Computed values

| Crystal | Symmetry | Case | Functional | Remark | Result |
|---|---|---|---|---|---|
| clean Si(100)-p(2×2) surface with asymmetric dimers | - | N atom (bonded to H, C and Si, and to Si of the surface) of intact adsorbed SiH2(NHtBu)2, adsorbed at an areal density of 0.42/nm² | r2SCAN on r2SCAN+rVV10 geometries | at best metastable, as a reacted form is lower | ground-state partial charge on N from Bader analysis -1.66 e; QTAIM charge of N in the presence of the core hole, including the hole's charge -1.47 e; increase in the adsorbate's Bader electron population with the core hole (an overestimate of the charge transfer) 0.29 |
| amorphous Al2O3 with 7.2 OH per nm² | - | N atom (in C12H31MoN4; bonded to C and Mo; one of 2 alike) of reacted Mo(NtBu)2(NMe2)2 (turned into C12H31MoN4 (with H from the slab, on O)), coverage 0.45 per nm² | r2SCAN on r2SCAN+rVV10 geometries | one small patch, and a learned potential made the glass; the surface is metastable, as it has a lower form; other products may be lower | ground-state partial charge on N from Bader analysis -1.10 e; QTAIM charge of N in the presence of the core hole, including the hole's charge -1.05 e; increase in the adsorbate's Bader electron population with the core hole (an overestimate of the charge transfer) 0.11; spread of initial-state N 1s binding-energy shifts over like sites (maximum minus minimum) 0.11 eV |
| clean GaN(10-10) surface | - | surface N atom (bonded to 3 Ga, and to Al of the adsorbate; level with the adsorbate-free surface's top heavy atom; one of 2 alike) beside intact adsorbed AlCl3, adsorbed at an areal density of 1.01/nm² | r2SCAN on r2SCAN+rVV10 geometries | at best metastable, as a reacted form is lower | ground-state partial charge on N from Bader analysis -1.72 e; QTAIM charge of N in the presence of the core hole, including the hole's charge -1.41 e |
| bare monoclinic HfO2(001) | - | N atom (bonded to 2 C and Hf, and to Hf of the surface; N-C 1.47 Å, N-Hf 2.29 Å, N-surface Hf 2.22 Å) of intact adsorbed HfCp(NMe2)3, coverage 0.95 per nm² | r2SCAN on r2SCAN+rVV10 geometries | the surface is metastable, as it has a lower form; partly dissociated, with a bond stretched by over 18%; a bond of the surface opens | ground-state partial charge on N from Bader analysis -1.30 e; QTAIM charge of N in the presence of the core hole, including the hole's charge -1.22 e; increase in the adsorbate's Bader electron population with the core hole (an overestimate of the charge transfer) 0.23 |
| TiB2 | P6/mmm | N migration by the interstitial mechanism, at the highest saddle for diffusion within the (001) plane, N next to 1 B | r²SCAN | - | N Bader charge -1.76 e; N Bader volume 8.5 Å³ |
| hexagonal BN | - | complex of a magnesium substitutional on boron and a magnesium substitutional on boron (MgB–MgB), at the measured lattice, charge 0, atom: N with 1 B at 1.46 Å, 1 N at 1.57 Å and 2 Mg at 2.03 to 2.08 Å, 1.0 Å from the defect | r²SCAN | - | ground-state q_Bader(N) -1.44 e; shift in the QTAIM atomic charge of N from its value in the defect-free crystal 0.78 e |
| bare Pt(111) | - | N atom (in C6H18HfN3; bonded to 2 C and Hf; one of 2 alike) of the adsorbed product of the step Hf(NMe2)4 → Hf(NMe2)3* + NMe2*, coverage 0.94 per nm² | r2SCAN on r2SCAN+rVV10 geometries | the program warned about the relaxation's electronic state; the product may have lower forms | ground-state partial charge on N from Bader analysis -1.28 e; QTAIM charge of N in the presence of the core hole, including the hole's charge -1.19 e; increase in the adsorbate's Bader electron population with the core hole (an overestimate of the charge transfer) 0.60; spread of initial-state N 1s binding-energy shifts over like sites (maximum minus minimum) 0.08 eV |
| AlN(10-10), with one NH2 on each top Al and one H on each top N | - | N atom (in C9H17N2Zr; bonded to 2 C and Zr; accepting an H bond from N; one of 2 alike) of the adsorbed product of the step N-H* + ZrCp(NMe2)3 → N-Zr(C5H5)(NMe2)2* + HNMe2, coverage 1.08 per nm² | r2SCAN on r2SCAN+rVV10 geometries | the product may have lower forms | ground-state partial charge on N from Bader analysis -1.29 e; QTAIM charge of N in the presence of the core hole, including the hole's charge -1.21 e; increase in the adsorbate's Bader electron population with the core hole (an overestimate of the charge transfer) 0.17; spread of initial-state N 1s binding-energy shifts over like sites (maximum minus minimum) 0.20 eV |
| 0.25 ML O(fcc)/Ir(111)-(2×2) | - | N atom (bonded to O and Co, and to Ir of the surface) of intact adsorbed Co(CO)3(NO), adsorbed at an areal density of 0.98/nm² | r2SCAN on r2SCAN+rVV10 geometries | partly dissociated, with a bond stretched by over 18%; at best metastable, as a reacted form is lower | ground-state partial charge on N from Bader analysis 0.07 e; QTAIM charge of N in the presence of the core hole, including the hole's charge -0.39 e; increase in the adsorbate's Bader electron population with the core hole (an overestimate of the charge transfer) 1.08 |
| pristine (0001) facet of β-phase Si3N4 | - | surface N atom (bonded to 2 Si, and to Si of the adsorbate; 0.2 Å below the adsorbate-free surface's top heavy atom; one of 2 alike) beside reacted trisilylamine (split into H6NSi3 (on N and Si) and 3 × H (on Si)), adsorbed at an areal density of 0.67/nm² | r2SCAN on r2SCAN+rVV10 geometries | the surface is metastable, as it has a lower form; other products may be lower | ground-state partial charge on N from Bader analysis -2.27 e; QTAIM charge of N in the presence of the core hole, including the hole's charge -1.72 e; spread of initial-state N 1s binding-energy shifts over like sites (maximum minus minimum) 0.09 eV |
| bare W(110) | - | N atom (bonded to 2 C and Zr) of intact adsorbed Zr(NMe2)4, coverage 0.88 per nm² | r2SCAN on r2SCAN+rVV10 geometries | at best metastable, as a reacted form is lower; the hole is probably overscreened in this small cell; a charge-transfer final state, so the main line may lie higher | QTAIM charge of N in the presence of the core hole, including the hole's charge -1.20 e; increase in the adsorbate's Bader electron population with the core hole (an overestimate of the charge transfer) 0.77 |
| bare cubic TaN(100), distorted | - | N atom (bonded to 2 C and Ta; one of 3 alike) of intact adsorbed Ta(NMe2)5, coverage 0.65 per nm² | r2SCAN on r2SCAN+rVV10 geometries | the thin slab distorts; the surface is metastable, as it has a lower form; partly dissociated, with a bond stretched by over 18% | ground-state partial charge on N from Bader analysis -1.25 e; spread of initial-state N 1s binding-energy shifts over like sites (maximum minus minimum) 0.12 eV |
| clean Ge(100)-p(2×2) surface with asymmetric dimers | - | N atom (bonded to H and 2 C) of intact adsorbed pyrrole, adsorbed at an areal density of 0.78/nm² | r2SCAN on r2SCAN+rVV10 geometries | less sure, as electrons probably drifted into a level that the hole pulls down | QTAIM charge of N in the presence of the core hole, including the hole's charge -1.30 e; increase in the adsorbate's Bader electron population with the core hole (an overestimate of the charge transfer) 0.36 |
| α-cristobalite SiO2(101) surface with 4.9 F atoms per nm² | - | N atom (bonded to 2 C and Hf; one of 3 alike) of intact adsorbed Hf(NEtMe)4, adsorbed at an areal density of 0.61/nm² | r2SCAN on r2SCAN+rVV10 geometries | - | ground-state partial charge on N from Bader analysis -1.29 e; QTAIM charge of N in the presence of the core hole, including the hole's charge -1.19 e; increase in the adsorbate's Bader electron population with the core hole (an overestimate of the charge transfer) 0.07; spread of initial-state N 1s binding-energy shifts over like sites (maximum minus minimum) 0.22 eV |
| WSi2 | I4/mmm, #139 | nitrogen hopping between interstitial positions, highest saddle point for diffusion in the (001) plane, N coordinated by 2 Si and 2 W | r²SCAN | - | N Bader charge -1.97 e; N Bader volume 9.8 Å³ |
| clean anatase TiO2(101) | - | N atom (bonded to 3 F, and to Ti of the surface) of intact adsorbed NF3, adsorbed at an areal density of 0.86/nm² | r2SCAN on r2SCAN+rVV10 geometries | at best metastable, as a reacted form is lower; less sure, as electrons probably drifted into a level that the hole pulls down | QTAIM charge of N in the presence of the core hole, including the hole's charge 0.54 e; increase in the adsorbate's Bader electron population with the core hole (an overestimate of the charge transfer) 0.27 |
| hydroxylated monoclinic ZrO2(-111), with 4.5 bridging OH per nm² | - | N atom (bonded to 2 C and Si; accepting an H bond from O) of intact adsorbed SiH2(NEt2)2, coverage 0.75 per nm² | r2SCAN on r2SCAN+rVV10 geometries | a bond of the surface opens | ground-state partial charge on N from Bader analysis -1.53 e; QTAIM charge of N in the presence of the core hole, including the hole's charge -1.33 e; increase in the adsorbate's Bader electron population with the core hole (an overestimate of the charge transfer) 0.19 |
| ruthenium (0001) bearing a complete H adlayer in the fcc positions | - | N atom (in a molecule with no bond to the surface; bonded to 2 C and Si) of intact adsorbed SiMe3(NEt2), adsorbed at an areal density of 0.99/nm² | r2SCAN on r2SCAN+rVV10 geometries | at best metastable, as a reacted form is lower | ground-state partial charge on N from Bader analysis -1.53 e |